| crystal | case | functional | remark | combined adsorption energy E_ads of both molecules in the pre-reaction complex (negative if favourable) [eV] | relative energy of the separated products (separated reactants = 0) [eV] | reaction energy before product desorption (relative to isolated reactants) [eV] | ΔE for desorbing both volatile reaction products [eV] |
|---|---|---|---|---|---|---|---|
| α-quartz SiO2(10-10) with 7.6 vicinal silanols per 100 Å² | etch step (*O)3Si(OH) + HF(g) + H2O(g) → (*O)3SiF + H2O(g) + H2O(g) (HF replacing OH, with H2O as the proton's relay), cell area 1.31 nm² | rev-vdW-DF2//r2SCAN+rVV10 | not checked against measurements | -1.35 | 0.08 | -1.28 | 1.36 |